DFT results

Formula  Symmetry  Case  Theory  Remark  Result
Ni₁₅Zn₁₂Al₂As₂  R-3m  -  DFT (r2SCAN)  -  formation energy per atom -0.28 eV/atom
cubic Hf₃N₄  -  -  DFT (PBEsol)  -  shear modulus G 147 GPa; modulus of elasticity in tension 370 GPa
Si3SbBr  P3m1  interstitial H  the study of a defect (r2SCAN+rVV10, against HSE06's band edges)  -  formation energy of the defect with the Fermi level at mid-gap, under growth conditions that favour it 1.61 eV
Li₂₈Zr₁₇N₃₂  Cm  -  hybrid DFT (HSE06)  -  calculated band gap Eg 2.24 eV
Be2HfN2  P63/mmc  -  DFT (r2SCAN)  -  bulk modulus B 243 GPa
(110) GaAlSe₃ surface  Cc  -  r2SCAN+rVV10  may be polar  surface formation energy 0.56 J/m^2
Zn₃CoSe₄  P-4m2  -  DFT (r2SCAN)  -  ρ 5.30 g/cm^3; energy relative to competing phases 4 meV per atom; cohesive energy 3.12 eV/atom
Mg4Sn5O14  P-1  -  DFT (r2SCAN)  -  net magnetic moment μ 0.00 μB per atom
RbYThTiO6  P4/nmm  -  r2SCAN+rVV10  -  net magnetic moment μ 0.00 μB per atom
Ba₂ZnTeF₄  Amm2  -  DFT (r2SCAN)  -  net magnetic moment μ 0.00 μB per atom
Zr2MoAl3  Cmcm  -  DFT (r2SCAN)  -  shear modulus G 85 GPa; modulus of elasticity in tension 212 GPa
NiPd₃  I4/mmm  -  DFT (r2SCAN)  -  net magnetic moment μ 0.48 μB per atom
NaYB₄C₄  I422  -  hybrid DFT (HSE06)  -  cell volume per atom 10.1 Å³/atom
TlCu2TaS4  Ama2  Hf on Ta's site  the study of a defect (r2SCAN, against HSE06's band edges, with one trapped carrier's self-interaction removed)  -  formation energy of the defect with the Fermi level at mid-gap, under growth conditions that favour it 0.49 eV
CsK₃MgBr₆  R-3c  -  hybrid DFT (HSE06)  -  calculated smallest valence-to-conduction band separation at the same k-point 5.24 eV
KAl₇Si₂F₃₀  R-3m  -  DFT (r2SCAN)  -  cell volume per atom 14.9 Å³/atom
Sr5Ca2Mg4O5N4  R3m  -  DFT (r2SCAN)  -  bulk modulus B 102 GPa
Ag7PdF4  P3m1  -  r2SCAN, with the LDA for the positron  -  defect-free positron lifetime τ_bulk 132 ps
Ti₃O₂  R-3m  -  DFT (r2SCAN)  -  ρ 5.20 g/cm^3; cohesive energy 6.13 eV/atom; N(EF) 0.523 per eV per atom
Cs5K24  I-43m  -  DFT (r2SCAN)  -  ρ 1.09 g/cm^3; energy relative to competing phases 6 meV per atom; cohesive energy 0.82 eV/atom; N(EF) 0.81 per eV per atom
B1 CsBr  -  -  r2SCAN+rVV10  -  cell volume per atom 47.1 Å³/atom
ScNi₃Cu₂  Cmmm  -  DFT (r2SCAN)  -  shear modulus G 73 GPa; modulus of elasticity in tension 191 GPa
Cr8Mn  I4/mmm  -  DFT (r2SCAN)  -  cell volume per atom 13.1 Å³/atom
Cu₃AsS₄  Pmn2₁  -  r2SCANh  -  net magnetic moment μ 0.00 μB per atom
CdSc₂S₄ thiospinel  -  -  DFT (r2SCAN)  -  ρ 3.51 g/cm^3; energy relative to competing phases -21 meV per atom; cohesive energy 4.81 eV/atom
FeSi₁₅H₁₄  P3  -  hybrid DFT (HSE06)  -  calculated band gap Eg 2.09 eV
TlSe₂  I4/mcm  -  DFT (r2SCAN)  -  energy relative to competing phases 46 meV per atom; N(EF) 0.81 per eV per atom
InAlO₃  Pnma  -  G0W0 from r2SCAN (with r2SCAN's spin-orbit coupling added)  -  minimum vertical band gap from one-shot GW with spin-orbit coupling 4.75 eV; calculated energy difference between the lowest direct and fundamental quasiparticle gaps (G₀W₀ including spin–orbit coupling) 0.00 eV
(101) Sc₂BO surface  Cmcm  -  DFT (r2SCAN)  -  surface formation energy 1.45 J/m^2
half-Heusler TiPtSn  -  -  hybrid DFT (HSE06)  -  calculated band gap Eg 1.31 eV
AgIn₂SbTe₂  I-4m2  -  HSE06+D3  -  calculated smallest valence-to-conduction band separation at the same k-point 0.63 eV; calculated band gap with SOC 0.39 eV; ρ 6.04 g/cm^3; energy relative to competing phases 26 meV per atom
Ir13Al12Si16  Pm-3m  -  DFT (r2SCAN)  -  bulk modulus B 186 GPa